Simulation summary

compound  space group  functional  result  experimental value
AgCu<sub>2</sub>PSe<sub>4</sub>  I-42m, tetragonal  DFT-HSE06  calculated E<sub>g</sub> (direct) 1.25 eV; calculated band gap with SOC 1.21 eV  -
Ca<sub>3</sub>N<sub>2</sub>  C2/m, monoclinic  DFT-HSE06  calculated E<sub>g</sub> (direct) 2.31 eV  Ca3N2 (α, anti-bixbyite, Ia-3): band gap 1.55 eV
Cd<sub>3</sub>Sn<sub>2</sub>TeI<sub>6</sub>Br<sub>2</sub>  P-3m1, trigonal  r2SCAN+rVV10  calculated E<sub>g</sub> (direct) 0.61 eV  -
Cu3TaSe2S2  Cmm2  DFT-HSE06  calculated E<sub>g</sub> (direct) 3.24 eV; calculated density 5.43 g cm⁻³; decomposition energy ΔE<sub>d</sub> (compound minus competing phases) -1 meV/atom  -
Mg3Al4As6S8Cl2  P-3m1  DFT-HSE06  calculated E<sub>g</sub> (direct) 2.41 eV  -
Sn<sub>2</sub>SeS  Pmc2<sub>1</sub>, orthorhombic  DFT-HSE06  calculated E<sub>g</sub> (direct) 1.38 eV; calculated band gap with SOC 0.86 eV  -
Hf<sub>3</sub>Ni<sub>3</sub>Sb<sub>4</sub>  I-43d, cubic  DFT-HSE06  calculated E<sub>g</sub> (direct) 1.01 eV  -
Cs2Bi6O3S6Cl2  C2/m  DFT-HSE06  calculated E<sub>g</sub> (direct) 1.28 eV  -